First-principles data

Q: What does DFT (r2SCAN) give for CaLa2GaO (P4/mmm, no. 123)?
A: The 4p-projected electron count per Ga site in the occupied bands is 2.5, the centroid of the occupied Ga 4p PDOS (EF = 0) is -1.39 eV, the 2p-projected electron count per O site in the occupied bands is 4.9 and the centroid of the occupied O 2p PDOS (EF = 0) is -5.69 eV.

Task: estimate the DFT (r2SCAN) result for Yb(HF)(BF4)2F (P21/m, no. 11).
Answer: 5d-projected electron count per Yb site in the occupied bands 0.9, mean energy of the filled ytterbium 5d states measured from the valence band edge -3.79 eV, 4f-projected electron count per Yb site in the occupied bands 13, mean energy of the filled ytterbium 4f states measured from the valence band edge -1.12 eV, 2p-projected electron count per B site in the occupied bands 0.8 and mean energy of the filled boron 2p states measured from the valence band edge -5.46 eV

Task: estimate the r2SCAN+U+rVV10 result for Cs3Cr2Br9 (P63/mmc, no. 194).
Answer: 5p-projected electron count per Cs site in the occupied bands 6.0, mean energy of the filled cesium 5p states measured from the valence band edge -6.56 eV, 3d-projected electron count per Cr site in the occupied bands 4.6, mean energy of the filled chromium 3d states measured from the valence band edge -2.08 eV, 4p-projected electron count per Br site in the occupied bands 5.5 and mean energy of the filled bromine 4p states measured from the valence band edge -1.54 eV

Q: What does DFT (r2SCAN) give for Ca2NiRhSn4 (Amm2, no. 38)?
A: The 5p-projected electron count per Sn site in the occupied bands is 3.0 and the centroid of the occupied Sn 5p PDOS (EF = 0) is -3.13 eV.

Q: What does r2SCAN+rVV10 give for Au2Bi3 (P21/m, no. 11)?
A: The 5d-projected electron count per Au site in the occupied bands is 9.6, the centroid of the occupied Au 5d PDOS (EF = 0) is -5.01 eV, the 6s-projected electron count per Bi site in the occupied bands is 1.9, the centroid of the occupied Bi 6s PDOS (EF = 0) is -11.04 eV, the 6p-projected electron count per Bi site in the occupied bands is 3.2 and the centroid of the occupied Bi 6p PDOS (EF = 0) is -3.03 eV.

Q: What does DFT (r2SCAN) give for La2PdPtZn (P21/m, no. 11)?
A: The 5d-projected electron count per La site in the occupied bands is 2.2, the centroid of the occupied La 5d PDOS (EF = 0) is -2.40 eV, the 4f-projected electron count per La site in the occupied bands is 0.2, the centroid of the occupied La 4f PDOS (EF = 0) is -2.25 eV, the 4d-projected electron count per Pd site in the occupied bands is 9.3 and the centroid of the occupied Pd 4d PDOS (EF = 0) is -3.19 eV.

Task: estimate the r2SCAN+rVV10 result for BiIn4SnSe8 (R3m, no. 160).
Answer: 6s-projected electron count per Bi site in the occupied bands 2.0, centroid of the occupied Bi 6s PDOS (EF = 0) -11.26 eV, 6p-projected electron count per Bi site in the occupied bands 2.3, 5s-projected electron count per In site in the occupied bands 1.1, centroid of the occupied In 5s PDOS (EF = 0) -6.52 eV and 5p-projected electron count per In site in the occupied bands 1.6

Task: estimate the r2SCAN+rVV10 result for Pb3Bi2Te6 (R-3m, no. 166).
Answer: 5s-projected electron count per Te site in the occupied bands 1.8, mean energy of the filled tellurium 5s states measured from the valence band edge -10.77 eV, 5p-projected electron count per Te site in the occupied bands 4.4 and mean energy of the filled tellurium 5p states measured from the valence band edge -2.20 eV

Task: estimate the r2SCAN+rVV10 result for C12H22CaO14 (C2, no. 5).
Answer: 1s-projected electron count per H site in the occupied bands 0.6, mean energy of the filled hydrogen 1s states measured from the valence band edge -5.53 eV, 2p-projected electron count per C site in the occupied bands 2.5, mean energy of the filled carbon 2p states measured from the valence band edge -5.33 eV, 2p-projected electron count per O site in the occupied bands 4.8 and mean energy of the filled oxygen 2p states measured from the valence band edge -3.44 eV

Task: estimate the DFT (r2SCAN) result for BaLaBiO4 (Imma, no. 74).
Answer: 5p-projected electron count per Ba site in the occupied bands 5.8, mean energy of the filled barium 5p states measured from the valence band edge -11.48 eV, 5d-projected electron count per La site in the occupied bands 1.2, mean energy of the filled lanthanum 5d states measured from the valence band edge -2.74 eV, 4f-projected electron count per La site in the occupied bands 0.3 and mean energy of the filled lanthanum 4f states measured from the valence band edge -1.72 eV

Task: estimate the DFT (r2SCAN) result for PuOsB4 (Cmmm).
Answer: 2p-projected electron count per B site in the occupied bands 2.3 and centroid of the occupied B 2p PDOS (EF = 0) -4.90 eV

Task: estimate the DFT (r2SCAN) result for La3Pd6Sn5 (Pmmn).
Answer: 5s-projected electron count per Sn site in the occupied bands 1.4, centroid of the occupied Sn 5s PDOS (EF = 0) -7.51 eV, 5p-projected electron count per Sn site in the occupied bands 2.7 and centroid of the occupied Sn 5p PDOS (EF = 0) -2.66 eV